According to MACE-MPA-0+D3(BJ) (machine-learned potential), trigonal MoSSe (P3m1) has an enthalpy of formation of -0.84 eV/atom.
Experimentally, unstrained BaTiO3 (phase not stated) has an electron mass of 10 m_e (smallest effective mass, slightly oxygen-deficient). At the PBEsol level, cubic BaTiO3 (Pm-3m) (-3.6% uniaxial strain along [110], other dimensions held) shows an electron effective mass m* of 0.55 m_0.
According to r2SCAN, monoclinic Fe₃O₆Re (P2₁/c) has a maximum atom-resolved spin moment of 3.790 Bohr magnetons.
According to PET-OMat-S (machine-learned potential), orthorhombic FeSeTe (Pmn2₁) (uniaxial strain ε = -0.75% along [010]) has a volume per atom of 18.8 Å³/atom.
At the PBE level, h-NSc shows a lowest ω_opt(Γ) (< 0 if imaginary) of 226.9 1/cm.
At the rSCAN level, monoclinic ordered Ge₀.₅Si₁.₅C₃ (Cm) (under biaxial strain of +2% in the (001) plane) shows a density of states within about 0.2 eV of the Fermi energy of 0.144 states/eV per atom.
At the HSE06@PBE level, trigonal SSeTe₂W₂ (P3m1) (under an applied pressure of 1 GPa) shows a calculated VBM–CBM gap of 1.02 eV.
At the PBEsol level, PtAu (P-6m2) shows an enthalpy of formation of 0.05 eV/atom.
According to r2SCAN, spinel Ga₂MgO₄ (remark: doubtful: it includes the strain energy of another functional's geometry) has an enthalpy of formation of -2.41 eV/atom.
At the PBE level, H2PbFe2As2O10 (C2/m) (-3% biaxial strain in the (100) plane, other dimensions held) (remark: doubtful) shows a density of states within about 0.4 eV of the Fermi energy of 0.290 states/eV per atom and an E(ε) − E(0) of 14.71 meV per atom.
According to PBE, tetragonal CoCu₂ (I4/mmm) has a net spin moment of 0.53 μ_B/atom.
According to AM05, cubic MoRuTaW (F4̄3m) (under biaxial strain of +2% in the (001) plane) has a density of states within about 0.2 eV of the Fermi energy of 0.787 states/eV per atom, a Fermi velocity averaged over the Fermi surface of 3.769 10⁵ m/s, an E(ε) − E(0) of 18.59 meV per atom and a ⟨σ∥⟩ (tension positive) of 9.575 GPa.